First-principles data

According to r²SCAN+rVV10, Rh(111)/Ta-terminated tungsten carbide-structured TaN(0001) (remark: this method failed its lab check) has a work of interfacial separation per unit area of 6.41 J m-2, a work of adhesion (capped at twice the metal surface energy) of 5.34 J m-2 and a contact angle θ of 0 degrees.
According to r²SCAN+rVV10, Ag(111)/Sr2TiO4(001) (remark: this method failed a lab check: a work of adhesion's change between two substrates) has a work of interfacial separation per unit area of 0.71 J m-2, a work of adhesion (capped at twice the metal surface energy) of 0.71 J m-2 and a contact angle θ of 115 degrees.
At the r²SCAN+rVV10 level, orthorhombic ZnSb(001) with a cubic PbSe(111) overlayer shows an interface separation energy of 0.27 J m-2, a minimum interfacial distance of 3.18 Å and an interfacial dipole energy of -0.14 eV.
At the r²SCAN+rVV10 level, Pb(001) on NiSi(111) (MnP structure) shows a work of interfacial separation per unit area of 1.46 J m-2, a work of adhesion (capped at twice the metal surface energy) of 0.93 J m-2, a contact angle θ of 0 degrees and a vertical distance across the interface of 1.88 Å.
According to r²SCAN+rVV10, Ni(111)/Sb2O3(100) (remark: this method failed a lab check: a work of adhesion's change between two substrates) has a work of interfacial separation per unit area of 0.78 J m-2, a work of adhesion (capped at twice the metal surface energy) of 0.78 J m-2 and a contact angle θ of 133 degrees.
At the r²SCAN+rVV10 level, Cmc21 ZrGeTe4(010) on R3m Sb2TeSe2(0001) shows an interface separation energy of 0.20 J m-2 and a minimum interfacial distance of 3.54 Å.
At the r²SCAN+rVV10 level, orthorhombic CoB(210) with a tetragonal ZrAl3(001) overlayer shows an interface separation energy of 4.18 J m-2, a minimum interfacial distance of 2.19 Å and a ΔΦ (film relative to the substrate) of -1.14 eV.
At the r²SCAN+rVV10 level, cubic PoO2(110) with a hexagonal NbAu2(11-20) overlayer (remark: this method failed a lab check: work of separation) shows an interface separation energy of 2.13 J m-2.
According to r²SCAN+rVV10, tetragonal BaHI(001) with a cubic CeO2(111) overlayer has an interface separation energy of 0.31 J m-2, a minimum interfacial distance of 2.58 Å and an interfacial dipole energy of -0.54 eV.
According to r²SCAN+rVV10, P-4m2 AlGaAs2(001) [zincblende (100)] on Pbca ZnSb(100) has an interface separation energy of 0.73 J m-2, a minimum interfacial distance of 2.46 Å and an interfacial dipole energy of 0.03 eV.
At the r²SCAN+rVV10 level, Im-3m Ra(110) on Ama2 Sr2SnS4(100) (remark: this method failed a lab check: work of separation) shows an interface separation energy of 1.66 J m-2.
At the r²SCAN+rVV10 level, F-43m ZnTe(110) on Cmcm Ta3N5(001) shows an interface separation energy of 0.60 J m-2, a minimum interfacial distance of 1.97 Å and an interfacial dipole energy of 0.23 eV.